r²SCAN predicts that the (100) surface of K2CuVS4 in Fddd (6.7 Å film) has an avg. NN distance r$_{NN}$ of 2.425 angstrom, a distance between the top and bottom atomic planes of the slab of 6.030 angstrom and a shortest nearest-neighbor distance of 2.098 angstrom.
r²SCAN gives the (0001) surface of Ni3S2 in R32 (4.7 Å film) an avg. NN distance r$_{NN}$ of 2.175 angstrom, a distance between the top and bottom atomic planes of the slab of 3.842 angstrom and a shortest nearest-neighbor distance of 2.168 angstrom.
r²SCAN predicts that a (11-20)-oriented surface of CoAu$_2$CuSn$_4$ in P3m1, trigonal (4.1 Å slab) has an avg. NN distance r$_{NN}$ of 2.576 angstrom, a distance between the top and bottom atomic planes of the slab of 2.962 angstrom and a shortest nearest-neighbor distance of 2.457 angstrom.
GGA-PBEsol gives a (110)-oriented surface of Sc$_4$FeZn$_3$ in P4/mmm, tetragonal (11.3 Å slab) an avg. NN distance r$_{NN}$ of 2.724 angstrom, a distance between the top and bottom atomic planes of the slab of 9.275 angstrom and a shortest nearest-neighbor distance of 2.515 angstrom.
r²SCAN predicts that a (110)-oriented surface of Ba$_2$FeBiO$_6$ in Fm-3m, cubic (11.7 Å slab) (remark: not the ground state) has an avg. NN distance r$_{NN}$ of 2.061 angstrom, a distance between the top and bottom atomic planes of the slab of 11.08 angstrom and a shortest nearest-neighbor distance of 1.678 angstrom.
r²SCAN gives a (100)-oriented surface of La$_3$B$_2$N$_4$ in Immm, orthorhombic (7.2 Å slab) an avg. NN distance r$_{NN}$ of 1.781 angstrom, a distance between the top and bottom atomic planes of the slab of 5.724 angstrom and a shortest nearest-neighbor distance of 1.463 angstrom.
HSE06+D3 predicts that a free-standing 2D crystal of Sb$_2$STe$_2$ in R-3m, rhombohedral (2 monolayers) has an avg. NN distance r$_{NN}$ of 2.920 angstrom, a vertical distance between the top and bottom atoms of 16.77 angstrom and a mean interlayer d-spacing of 9.984 angstrom.
r²SCAN gives a (010)-oriented surface of LuNi in Pnma, orthorhombic (6.0 Å slab) an avg. NN distance r$_{NN}$ of 2.556 angstrom, a distance between the top and bottom atomic planes of the slab of 3.873 angstrom and a shortest nearest-neighbor distance of 2.399 angstrom.
GGA-PBEsol predicts that a (110)-oriented surface of TmVO$_4$ in I4$_1$/amd, tetragonal (5.0 Å slab) has an avg. NN distance r$_{NN}$ of 1.789 angstrom, a distance between the top and bottom atomic planes of the slab of 4.511 angstrom and a shortest nearest-neighbor distance of 1.683 angstrom.
r²SCAN gives a (110)-oriented surface of AgZn$_4$ in I4/m, tetragonal (13.0 Å slab) an avg. NN distance r$_{NN}$ of 2.646 angstrom, a distance between the top and bottom atomic planes of the slab of 11.92 angstrom and a shortest nearest-neighbor distance of 2.597 angstrom.
r²SCAN gives a (100)-oriented surface of NbNiGe in Pnma, orthorhombic (9.4 Å slab) an avg. NN distance r$_{NN}$ of 2.434 angstrom, a distance between the top and bottom atomic planes of the slab of 9.092 angstrom and a shortest nearest-neighbor distance of 2.282 angstrom.
rVV10 predicts that a free-standing 2D crystal of MnFeS$_2$ in P-4m2, tetragonal (2 monolayers) (remark: doubtful) has an avg. NN distance r$_{NN}$ of 2.278 angstrom, a vertical distance between the top and bottom atoms of 7.751 angstrom and a mean interlayer d-spacing of 5.154 angstrom.